C12H12AuClF6N3P (P-1); r2SCAN+rVV10; minimum H–C interatomic distance: 1.08 Å; minimum N–C interatomic distance: 1.34 Å; minimum P–F interatomic distance: 1.61 Å; minimum N–Au interatomic distance: 1.98 Å; minimum Au–Cl interatomic distance: 2.35 Å
tetragonal LaSc$_{2}$Rh (P4/mmm); r2SCAN; 5d-projected electron count per La site in the occupied bands: 2.7; occupied La 5d band center relative to the Fermi level: -1.01 eV; 4f-projected electron count per La site in the occupied bands: 0.1; occupied La 4f band center relative to the Fermi level: -0.55 eV; 3d-projected electron count per Sc site in the occupied bands: 1.7; occupied Sc 3d band center relative to the Fermi level: -1.86 eV